DFT results

Calculations on the reaction Zr(CH3)CpCl2* + H* → ZrCpCl2* + CH4* on Al-terminated D023-ZrAl3(110) with rev-vdW-DF2 yield a Zr-C distance in the transition state (breaking bond) of 2.51 Å, a C-H distance in the transition state (forming bond) of 1.49 Å, a magnitude of the transition state's imaginary frequency (rigid slab) of 899 cm-1, a net Bader charge on the adsorbate in the transition state of -1.16 e and a zero-point correction to the forward barrier of 0.02 eV.